Computed values

* perovskite (SrHfO3)_8 containing 1 Hf-site Y and 1 O-site F, lowest-energy configuration found, zero stress, space group P1, pseudocubic axes with a ≤ b ≤ c: GGA-PBEsol (remark: not checked against measurements) lattice constant a 4.091 Å, lattice constant b 4.094 Å, lattice constant c 4.095 Å, volume per formula unit 68.58 Å³, mean bond angle at the anions that join octahedra 154.8 degrees, largest deviation of a cell angle from 90° 0.5 degrees
* Zn-Ta codoped zincblende GaN with 33.3% and 16.7% of the cations replaced, respectively, cell and ions relaxed to zero stress, single Ga24Zn16Ta8N48 SQS cell: r²SCAN (remark: not checked against measurements) lattice constant a 4.591 Å
* vacancy-compensated layered hexagonal Al0.67Sc0.33N (buckling fixed at zero, 6.25 cation% Mg, 2.08% of N sites vacant), cell and ions relaxed to zero stress, single Al29Sc16Mg3N47 SQS cell: LDA (remark: not checked against measurements) lattice constant a 3.432 Å, lattice constant c 4.230 Å
* polar orthorhombic (Pca21) Hf0.5Zr0.5O2 with uncompensated vacancies on 6.25% of the O sites, stress-free, one quasi-random Hf16Zr16O60 cell: GGA-PBEsol (remark: not checked against measurements) lattice constant a 5.237 Å, lattice constant b 5.037 Å, lattice constant c 5.011 Å